{"compound": "Si", "space_group": "Fd-3m", "system": "interstitial W at the Frank partial of vacancy type, Burgers vector 1/3⟨111⟩, line along ⟨110⟩, fault plane (111), core structure: 5/7 ring, with every atom fourfold, one defect per 15.4 Å of line", "method": "HSE06 on r²SCAN geometries", "remark": "the same calculation in r2SCAN missed its lab check", "dislocation binding energy of the defect with charge 0, positive if attractive [eV]": 1.73, "dislocation binding energy of the defect with charge +1, positive if attractive [eV]": 1.47}